optB88-vdW on rev-vdW-DF2 geometries run on pristine Cu(111), ordered monolayer of the phosphonic acid C2H7O3P (R-PO(OH)2 → RPO3H* + ½ H2, R = ethyl), areal density 5.21 nm⁻², 2-molecule supercell (remark: not checked against measurements; noisy by about 0.05 eV) finished: work function of the uncoated surface = 5.08 eV
BEEF-vdW on rev-vdW-DF2 geometries run on pristine Au(111), ordered monolayer of the thiol C11H25NS (R-SH → RS* + ½ H2, R = 11-aminoundecyl), areal density 5.49 nm⁻², 2-molecule supercell (remark: not checked against measurements; without the herringbone reconstruction) finished: work function of the uncoated surface = 5.37 eV
optB88-vdW on rev-vdW-DF2 geometries run on pristine W(110), ordered monolayer of the phosphonic acid C11H25O3P (R-PO(OH)2 → RPO3H* + ½ H2, R = undecyl), areal density 4.04 nm⁻², 2-molecule supercell (remark: not checked against measurements; noisy by about 0.05 eV) finished: work function of the uncoated surface = 5.07 eV
optB88-vdW on rev-vdW-DF2 geometries run on bare Mo(110), ordered monolayer of the thiol C11H24S (R-SH → RS* + ½ H2, R = undecyl), 4.09 molecules per nm², 2 per cell (remark: not checked against measurements; noisy by about 0.05 eV) finished: work function of the uncoated surface = 4.86 eV
optB88-vdW on rev-vdW-DF2 geometries run on pristine Ru(0001), ordered monolayer of the phosphonic acid C2H7O3P (R-PO(OH)2 → RPO3H* + ½ H2, R = ethyl), areal density 4.54 nm⁻², 2-molecule supercell (remark: not checked against measurements; noisy by about 0.05 eV) finished: work function of the uncoated surface = 5.32 eV
optB88-vdW on rev-vdW-DF2 geometries run on pristine Ta(110), ordered monolayer of the thiol C12H26S (R-SH → RS* + ½ H2, R = dodecyl), areal density 3.72 nm⁻², 2-molecule supercell (remark: not checked against measurements; noisy by about 0.05 eV) finished: work function of the uncoated surface = 4.99 eV
optB88-vdW on rev-vdW-DF2 geometries run on bare TiN(100), ordered monolayer of the phosphonic acid C6H7O3P (R-PO(OH)2 → RPO3* + H2, R = phenyl), 3.2 molecules per nm², 2 per cell (remark: not checked against measurements; noisy by about 0.05 eV) finished: work function of the uncoated surface = 3.19 eV